Simulation summary

According to HSE06 on r²SCAN geometries, a Ga atom (bonded to 4 O; to 5 O without the defect; 2.50 Å from the defect) at an O vacancy (charge +2; the missing O was bonded to 2 In and 2 Ga; nearest metals In at 2.3 Å, Ga at 2.5 Å, In at 2.6 Å, Ga at 3.0 Å and Ga at 3.3 Å) in low-density a-InGaZnO4 model with ρ = 5.53 g·cm⁻³ (remark: such values missed their lab check; a learned potential made the glass) has a quadrupole coupling C_Q of ⁷¹Ga of -23.1 MHz.

At the r2SCAN level, a Ga atom (bonded to 5 O at 1.83 to 2.15 Å) (the lower in coupling of 2 such) in non-crystalline Ga2O3 (undefected host, quenched structure no. 2) (remark: such values missed their lab check; a learned potential made the glass) shows a quadrupole coupling C_Q of ⁷¹Ga of -21.3 MHz and a field-gradient asymmetry η of 0.66.

According to r²SCAN with semicore states, a Ga atom (bonded to 4 O at 1.80 to 2.01 Å) in amorphous oxide with a metal composition of In:Ga:Zn = 1:3:2 (undefected host, quenched structure no. 4) (remark: such values missed their lab check; a learned potential made the glass) has a quadrupole coupling C_Q of ⁷¹Ga of 32.1 MHz.

According to LAK on r²SCAN geometries, a Ga atom (bonded to 4 O; 2.43 Å from the defect) at interstitial H (charge +1; as a hydroxyl; nearest metals Ga at 2.4 Å, Ga at 2.6 Å, Zn at 2.6 Å, Zn at 2.6 Å and Zn at 2.6 Å) in amorphous Ga-Zn-O with Ga:Zn = 1:1 (remark: such values missed their lab check; a learned potential made the glass; includes a lasting rearrangement of the glass) has a quadrupole coupling C_Q of ⁷¹Ga of -14.5 MHz.

At the LAK on r²SCAN geometries level, a Ga atom (bonded to 4 O; 3.59 Å from the defect) at interstitial H (charge -1; as H on metal; nearest metals Ga at 1.6 Å, Zn at 1.8 Å, Ga at 2.9 Å, Ga at 3.2 Å and Zn at 3.2 Å) in amorphous Ga-Zn-O with Ga:Zn = 2:1 (remark: such values missed their lab check; a learned potential made the glass; usually not the lowest form at this charge; includes a lasting rearrangement of the glass) shows a quadrupole coupling C_Q of ⁷¹Ga of -12.8 MHz.

According to HSE06 on r²SCAN geometries, a Ga atom (bonded to 4 O; 3.36 Å from the defect) at interstitial H (charge -1; as H on metal; nearest metals Zn at 1.7 Å, Ga at 1.7 Å, Ga at 3.1 Å, Ga at 3.4 Å and Zn at 3.5 Å) in amorphous oxide with a metal composition of In:Ga:Zn = 2:2:1 (remark: such values missed their lab check; a learned potential made the glass; usually not the lowest form at this charge) has a quadrupole coupling C_Q of ⁷¹Ga of 13.0 MHz.

According to r2SCAN, a Ga atom (bonded to 4 O; to 5 O without the defect; 2.38 Å from the defect) at interstitial H (charge +1; as a hydroxyl; nearest metals Ga at 2.4 Å, Zn at 2.5 Å, In at 2.5 Å, Zn at 2.7 Å and In at 2.7 Å) in amorphous oxide with a metal composition of In:Ga:Zn = 4:2:3 (remark: such values missed their lab check; a learned potential made the glass) has a quadrupole coupling C_Q of ⁷¹Ga of -10.5 MHz and a field-gradient asymmetry η of 0.38.